Computed values

Si substituted at the Zr position in non-crystalline Ni50Zr50, averaged over the different sites / PBEsol on r²SCAN geometries (remark: not checked against measurements; a learned potential made the glass; only 1 site gave a value; sites were chosen for an easy hop of the host's atom) / vacancy-mediated migration barrier into an adjacent Zr vacancy: 0.45 eV
Si substituted at the Zr position in non-crystalline Zr41Si11N48, averaged over the different sites / r2SCAN (remark: not checked against measurements; a learned potential made the glass; sites were chosen for an easy hop of the host's atom) / vacancy-mediated migration barrier into an adjacent Zr vacancy: 1.60 eV